First-principles data

r²SCAN with independent particles and HSE06's gap, at long wavelengths gives LaOSe (#64) an independent-particle birefringence Δn in the long-wavelength limit of 0.448 and a long-wavelength refractive index (IPA) of 2.56.
r2SCAN meta-GGA predicts that Ca3ScPd4 (Pmmm) (spin-orbit: if heavy) has a phonon-limited resistivity at 300 K along the most conductive direction (r2SCAN, with any spin-orbit correction) of 9.65 μΩ-cm, a maximum-to-minimum directional resistivity ratio from r2SCAN with any spin-orbit coupling correction of 1.11, a Ziman resistivity ρ_e-ph at T = 77 K (r²SCAN plus SOC correction, if any) of 2.09 μΩ-cm, a r2SCAN phonon-limited temperature coefficient of resistivity α at 300 K with any correction for spin-orbit coupling of 0.347 % per K, a Drude scattering time τ at 300 K of 23.5 fs and a plasma energy ħω_p (r2SCAN) of 4.53 eV.
r²SCAN+rVV10 predicts that SrAu2SiSe4 (C2221) has a cell volume per atom of 25.2 Å3/atom.
r2SCAN meta-GGA gives Bi5Ga2O12 (C2/m) a rigidity modulus of 39 GPa and a Young's modulus of 105 GPa.
r²SCAN+rVV10 gives MgHg3Se4 (P-43m) a calculated density of 6.93 g/cc, an energy above the lowest-energy combination of other phases of 37 meV/atom and a crystal binding energy relative to isolated atoms of 2.38 eV per atom.
Boltzmann equation in r²SCAN gives InCuSeS (#24) a relative coherence contribution to the lattice thermal conductivity at 300 K (r2SCAN) of 1.69 %, a ratio of κ_L in the most conductive direction to that in the least conductive at 300 K (Boltzmann transport, r²SCAN) of 1.06, a r2SCAN BTE phonon thermal conductivity κ_ph in the direction of poorest heat conduction at 300 K of 6.12 W/(m·K), a mode-averaged phonon linewidth normalized by frequency at 300 K with the r2SCAN meta-GGA of 2.9 % and a direction-averaged lattice contribution to the thermal conductivity at 300 K from Boltzmann transport theory at the r2SCAN level of 6.32 W/(m·K).
r2SCAN meta-GGA gives RhNiLa2O6 (#14) a calculated density of 7.29 g/cc, an energy above the lowest-energy combination of other phases of 4 meV/atom and a crystal binding energy relative to isolated atoms of 5.94 eV per atom.
r2SCAN meta-GGA predicts that BaGeS3 (#14) has an electronic contribution to the dielectric constant of 4.78, a lowest optical phonon frequency at Γ of 24 cm⁻¹ and a top of the phonon spectrum at Γ with the LO–TO correction applied of 450 cm⁻¹.
r2SCAN meta-GGA gives Fe4MnSiB2 (#140) a cell volume per atom of 9.9 Å3/atom.
r2SCAN meta-GGA predicts that Be3CdTe4 (#215) has a rigidity modulus of 29 GPa and a Young's modulus of 74 GPa.
isotropic Eliashberg theory in r²SCAN gives Hf3CSb (#63) a superconducting transition temperature from isotropic Eliashberg theory of 0.2 K.
r2SCAN meta-GGA predicts that SnTi3N (#63) has a rigidity modulus of 70 GPa and a Young's modulus of 182 GPa.
phonons at Γ and the response to a field (r²SCAN) gives In2BeO4 (#62) a static dielectric constant used in AMSET of 10.0 and an effective polar optical phonon energy of 63 meV.
r2SCAN meta-GGA gives Ag7Na6 (#166) a phonon-limited resistivity at 300 K along the most conductive direction (r2SCAN, with any spin-orbit correction) of 6.19 μΩ-cm.
r2SCAN meta-GGA gives M-type lutetium tantalate (#15) a largest eigenvalue of κ_lat (r2SCAN, phonon BTE, T = 300 K) of 6.80 W/(m·K).
G0W0 with the Bethe-Salpeter equation (from r²SCAN) gives Mg2SiSe4 (#62) a calculated optical band gap (G0W0-BSE) of 3.60 eV, a G0W0-BSE energy of the first direct exciton of 3.60 eV and a calculated excitonic binding energy entering the optical bandgap of 0.26 eV.
Boltzmann equation in r²SCAN predicts that AlZn2AgO4 (#121) has a proportion of κ_L due to wave-like phonon tunnelling at 300 K (Boltzmann equation, r2SCAN) of 5.21 %, a ratio of κ_L in the most conductive direction to that in the least conductive at 300 K (Boltzmann transport, r²SCAN) of 1.24, a r2SCAN BTE phonon thermal conductivity κ_ph in the direction of poorest heat conduction at 300 K of 3.66 W/(m·K), a mean relative phonon linewidth at 300 K (BTE, r2SCAN) of 2.39 % and a r²SCAN-calculated mean κ_ph at 300 K of 4.26 W/(m·K).
r²SCAN+rVV10 gives Y5Te4I (#87) a rigidity modulus of 21 GPa and a Young's modulus of 57 GPa.
HSE06, with r²SCAN's spin-orbit correction gives BiMgO3 (R3) (wavelength: 430, thickness: 2000, diameter: 80, bias: 5, gap: HSE06, bands: semilocal) a calculated energy gap of the photodiode's absorbing layer of 1.98 eV.
r²SCAN, for the best-conducting or the mean polarisation predicts that Rh5Ge3 (#55) (remark: above a zero of ε1 at 0.53 eV that is too damped to count) has a lowest plasmon energy ħω_p (highest-conductivity or averaged polarization) of 20.93 eV.
anisotropic Eliashberg theory in r²SCAN gives Al7Mg6 (#166) a Tc within anisotropic Migdal-Eliashberg theory at the r2SCAN level of 0.4 K.
r2SCAN meta-GGA predicts that α-zinc metaphosphate (#15) (temperature: 60) has a c-axis lattice thermal conductivity at 60 K from the Boltzmann transport equation with r2SCAN of 42.06 W/(m·K).
MPB, on r²SCAN with the gap of HSE06 gives InZnAsSe (#31) a lower wavelength bound of a waveguide's anomalous-dispersion regime of 1445 nm.
a learned potential gives TiSc3N4 (#65) (pair: Sc Ti) a ML-potential energy change for the most favourable interchange of two atoms (ML-relaxed cells, not DFT-relaxed) of -0.05 eV and a ΔE of the lowest-energy other atomic arrangement vs. the reference crystal by machine-learning force field (minimal cells, or any cell if clearly more stable than the reference, MLFF-relaxed and not DFT-relaxed) of -3 meV/atom.
HSE06 hybrid DFT predicts that MgLa2GeO6 (#148) has a net magnetic moment μ of 0.00 Bohr magnetons per atom.
r²SCAN+rVV10 predicts that the ZnSiBi2(110) surface (#122) has a specific surface energy of 0.58 J m-2.
an index that was given by hand predicts that Co3InSn2 (P6/mmm) (gap: HSE06) (remark: with an index that was given by hand) has a mask-induced best-focus difference between two pitches of 16.6 nm, a layer thickness d (OD = 3, λ = 193 nm) of 44 nm, an image contrast of the mask's dense lines of 91.7 %, a film n at 193 nm of 0.60 and an imaginary part of the film's refractive index at 193 nm of 2.58.
r2SCAN meta-GGA gives GaNiY2Si5 (#38) a B_0 of 95 GPa.
r²SCAN+rVV10 predicts that Bi2AsSe (#166) has a calculated energy gap of 0.00 eV.
r2SCAN meta-GGA predicts that Ti3Zr (#191) has a net magnetic moment μ of 0.00 Bohr magnetons per atom.
r2SCAN meta-GGA predicts that Rb5Sb2P2 (C2/m) has a net magnetic moment μ of 0.00 Bohr magnetons per atom.
HSE06 hybrid DFT predicts that AlGaSb2 (#160) has a calculated direct band gap of 0.99 eV and a calculated E_gap with SO coupling of 0.76 eV.